First-principles data

[PBEsol] Sr2FeAuO6 (R-3, No. 148) (remark: not the ground state): net magnetization = 0.36 μB/atom
[LDA] Ba2RuAlO6 (Fm-3m) (remark: not the ground state): net magnetization = 0.22 μB/atom
[r2SCAN+rVV10] CaCo2P2 (I4/mmm, No. 139): net magnetization = 0.26 μB/atom
[r2SCAN] Mn2Rh3Sb (P-3m1, No. 164): net magnetization = 1.67 μB/atom
[r2SCAN] EuHg3(0001) surface (P6_3/mmc, No. 194), 7.6 Å film (remark: not the ground state): net magnetization = 1.91 μB/atom
[rVV10] CoTeMoO6 (P2_12_12, No. 18), atomically thin sheet, 2 layers (remark: not the ground state): net magnetization = 0.33 μB/atom
[LDA] SrRuTeO6 (P312, No. 149): net magnetization = 0.22 μB/atom
[PBEsol] Ti5TaCo6(010) surface (Cmmm, No. 65), 6.3 Å film: net magnetization = 0.00 μB/atom